Calculated properties

Formula & Symmetry & System & Theory & Remark & Result \\
\hline
In2O3 (amorphous) & - & O atom (bonded to 4 In at 2.08 to 2.24 Å), defect-free, quenched sample 7 & r2SCAN & such values missed their lab check; a learned potential made the glass & ¹⁷O quadrupolar coupling constant C_Q 2.57 MHz; η (EFG) 0.88 \\
SiO2/strained-Si0.75Ge0.25(001) (in-plane lattice constant of Si) & - & Ge atom (bonded to 4 Si at 2.39 to 2.53 Å; 2.3 Å from the defect's centre; 0.5 Å into the Si0.75Ge0.25 from the interface) at a Ge vacancy (charge 0; 2.1 Å into the Si0.75Ge0.25 from the interface) in a stack & HSE06 & one small model of the interface; the alloy is an ordered stand-in & ground-state intrinsic atomic orbital (IAO) charge on the germanium atom -0.31 e \\
amorphous Ga-Zn oxide (Ga:Zn = 1:1) & - & Ga atom (bonded to 4 O; 1.83 Å from the defect) at an O vacancy (charge +2; the missing O was bonded to 3 Ga; nearest metals Ga at 1.8 Å, Ga at 2.2 Å, Ga at 2.5 Å, Zn at 2.9 Å and Zn at 3.8 Å) & HSE06 on r2SCAN geometries & such values missed their lab check; a learned potential made the glass; includes a lasting rearrangement of the glass & NQCC C_Q for Ga-71 -15.6 MHz \\
a-In–Ga–Zn–O with cation ratio In:Ga:Zn = 5:1:6 & - & Zn atom (bonded to 5 O; 2.65 Å from the defect) at an O vacancy holding two H (charge +2; as one H on metal and a hydroxyl; the missing O was bonded to 4 Zn; nearest metals Zn at 1.9 Å, Zn at 1.9 Å, Zn at 2.0 Å, Zn at 2.0 Å and Ga at 3.6 Å) & r2SCAN & such values missed their lab check; a learned potential made the glass & QCC C_Q for Zn-67 15.1 MHz; η (EFG) 0.76 \\
α-Al2O3 & R-3c & Ca on Al's site next to a vacancy of Al, charge -3, spin 1/2, about C1 symmetry, nucleus: Al with 6 O at 1.79 to 1.99 Å, 1.79 Å from the atom with the most spin & HSE06 & - & ²⁷Al quadrupolar coupling constant -6.82 MHz; quadrupole asymmetry parameter 0.34; local spin population from Voronoi analysis -0.002 electrons; local s-channel spin population (PAW-sphere projection) -0.002 electrons; site-projected net spin of p character (PAW sphere) -0.004 electrons \\
In4 cluster adsorbed on monolayer MoTe2 & - & unreacted with the surface & rev-vdW-DF2 & the same calculation in r2SCAN+rVV10 missed its lab check & energy change on going from the flat-lying to the heaped or upright form 0.59 eV \\
amorphous In-Ga oxide (In:Ga = 3:1) & - & In atom (with a share of the trapped electrons; neighbours O at 2.15, 2.24, 2.29 and 2.29 Å; nearest metal In at 2.88 Å; 2.81 Å from the defect) at interstitial H (charge -1; as a hydroxyl; nearest metals In at 2.5 Å, Ga at 2.7 Å, In at 2.8 Å, In at 2.8 Å and In at 3.1 Å) & r2SCAN & not checked against measurements; a learned potential made the glass; metals trap two of the electrons, and in HSE06 such forms are almost never as stable as charge +1; without the cell's charged background, about 0.2 eV higher per unit of positive charge; with the core hole its sign may differ & initial-state In 1s core-level shift (CLS) from the mean In binding energy in the defect-free film 0.22 eV; In 1s BE shift (initial state only, same atom, defective minus pristine) -0.19 eV \\
atomic Al adsorbed on Al/Rh-terminated RhAl(110) precovered with 7.9 P per nm² & - & 1.01 nm² cell & rev-vdW-DF2 & the surface itself rearranges; the layer has a lower arrangement that the search missed; the search may have missed a lower arrangement of the layer & net QTAIM charge on the adsorbate 0.80 e; adsorption-induced work function shift Δφ -0.12 eV; harmonic ν_max of the adsorbate 225 cm-1 \\
a-InZnO (In:Zn = 1:2) & - & Zn atom (bonded to 4 O; 2.50 Å from the defect) at interstitial H (charge -1; as H on metal; nearest metals Zn at 1.6 Å, Zn at 1.8 Å, Zn at 2.5 Å, In at 2.9 Å and Zn at 3.3 Å) & r2SCAN & not checked against measurements; a learned potential made the glass; usually not the lowest form at this charge; without the cell's charged background, about 0.2 eV higher per unit of positive charge; with the core hole its sign may differ & initial-state Zn 1s core-level shift (CLS) from the mean Zn binding energy in the defect-free film 0.12 eV; Zn 1s BE shift (initial state only, same atom, defective minus pristine) 0.09 eV \\
HfO2 & Pca21 & C on O's site next to a vacancy of O, charge +3, at a 3-fold site of O and a 4-fold site of O, C1 symmetry, local vibrational mode: the only one, mainly a stretch of O-C & PBEsol at r2SCAN's lattice & its lab check passed, but had no case like this & harmonic frequency ω 1068 cm-1 \\
Al(Me-amd)(C2H5)2 adsorbed on Al/Ru-terminated RuAl(110) & - & Me-amd: N,N'-dimethylacetamidinate & rev-vdW-DF2 & - & smallest bond length between Al of the adsorbate and Ru of the surface 2.49 angstrom; shortest Al_ads–Al_surf distance 2.66 angstrom; smallest bond length between C of the adsorbate and Ru of the surface 2.34 angstrom; smallest bond length between N of the adsorbate and Al of the surface 2.01 angstrom; smallest bond length between N of the adsorbate and Ru of the surface 2.29 angstrom; longest Al-C bond length in the adsorbate 2.20 angstrom \\
β-Si3N4(10-10) with 4.5 NH2 and 4.5 NH per nm² & - & band of the scissor of NH2 bonded to Si (4 modes per cell) at the reacting site before the step N-H* + Hf(NMe2)4 → N-Hf(NMe2)3* + HNMe2, 1.3 nm² cell & r2SCAN+rVV10 & such values missed their lab check in r2SCAN+rVV10 & lowest harmonic frequency in the band 1583 cm-1; harmonic wave number of the uppermost mode in the band 1602 cm-1 \\
a-In–Ga–Zn–O with cation ratio In:Ga:Zn = 1:4:1 & - & H atom (of a hydroxyl; nearest O at 1.062 and 1.41 Å; its O has Ga at 1.85 Å (which has 4 O), Ga at 1.87 Å (5 O)) at interstitial H (charge -1; as a hydroxyl; nearest metals Ga at 2.3 Å, Ga at 2.5 Å, Ga at 2.5 Å, Ga at 2.9 Å and In at 3.3 Å) & r2SCAN & such values missed their lab check, which had only other elements; a learned potential made the glass; metals trap two of the electrons, and in HSE06 such forms are almost never as stable as charge +1; includes a lasting rearrangement of the glass & ²H quadrupole coupling constant C_Q 0.089 MHz; η (EFG) 0.26 \\
an O vacancy near the interface of Al2O3 on As-terminated In0.5Ga0.5As(001) & - & 4.6 Å into the amorphous Al2O3 from interface 2, the lower As-terminated (001) face of In0.5Ga0.5As against Al2O3, at a site bonded to 3 Al & HSE06 & one site in one model & net spin magnetic moment in charge state 0 0.00 μ_B; shortest Al-Al distance across the vacancy in charge state 0 2.83 angstrom \\
a-In–Ga–Zn–O with cation ratio In:Ga:Zn = 1:2:1 & - & O atom (bonded to 2 Ga and 2 Zn; 3.65 Å from the defect) at an O vacancy holding one H (charge +1; as H on metal; the missing O was bonded to 1 In, 1 Ga and 1 Zn; nearest metals Ga at 1.8 Å, Zn at 2.3 Å, In at 2.6 Å, Ga at 3.2 Å and Zn at 3.3 Å) & HSE06 on r2SCAN geometries & such values missed their lab check; a learned potential made the glass & ¹⁷O quadrupolar coupling constant C_Q -2.20 MHz \\
Sb/c-TaN(100) (single adatom, clean distorted surface) & - & - & transition-state theory on r2SCAN+rVV10 with rev-vdW-DF2's prefactor & this method missed its lab check on barriers; the slab's magnetism may be an artefact; a soft, vacancy-free slab, unlike the real crystal & site-to-site jump frequency per path along the easiest direction at 25 °C 2.3e+06 s⁻¹; site-to-site jump frequency per path along the easiest direction at 100 °C 3.3e+07 s⁻¹; site-to-site jump frequency per path along the easiest direction at 250 °C 6.8e+08 s⁻¹; site-to-site jump frequency per path along the easiest direction at 400 °C 3.7e+09 s⁻¹ \\